Calculated properties

| crystal | symmetry | system | functional | remark | result |
|---|---|---|---|---|---|
| PtSSe | C2/m | +2.4% biaxial strain in the (100) plane | vdW-DF-cx | - | mean atomic volume 21.6 Å³/atom |
| SiN2 | Pa-3 | -1% uniaxial strain along [111] | M05 | - | calculated E$_g$^dir 7.974 eV |
| Ti4PtAg | P4/mmm | - | EAM (force field) | doubtful: it relaxed to a cell whose proportions differ from the given one's by over 8% | elastic tensor component C$_{44}$ 49.97 GPa; Poisson's ratio (Hill) 0.373; longitudinal sound velocity v$_l$ (polycrystalline) 4.335 km s⁻¹; transverse wave speed c$_T$ in a polycrystalline solid 1.951 km s⁻¹; Debye temperature (elastic) 253.4 K |
| BVO$_4$ | I4$_1$/amd | - | DFT (PBEsol) | - | calculated E$_g$^dir 1.219 eV |
| CdI2-type VI2 | P-3m1 | +3% uniaxial strain along [1-100] | DFT-LDA | without LO-TO splitting | highest-frequency Γ mode without LO–TO splitting 207 1/cm |
| Cd2MgSeTe2 | P3m1 | - | DFT (PBEsol) | - | m$_h$* (harmonic average over directions) 0.199 m_0; polycrystalline shear modulus in the Voigt-Reuss-Hill approximation 13.67 GPa; E$_{VRH}$ 37.01 GPa; elastic tensor component C$_{11}$ 64.30 GPa; elastic tensor component C$_{12}$ 32.87 GPa |
| NaAg$_2$InCl$_6$ | R3 | - | r2SCAN meta-GGA | - | static relative permittivity 8.3 |
| Mg2ZnO3 | Immm | - | HSE06 hybrid DFT | - | ρ 4.741 g cm⁻³; average nearest-neighbour interatomic distance 2.099 Å; a 2.993 Å; cell length b 4.226 Å; c lattice constant 8.971 Å; Mg-site bond length averaged over the 6 nearest neighbours 2.106 Å |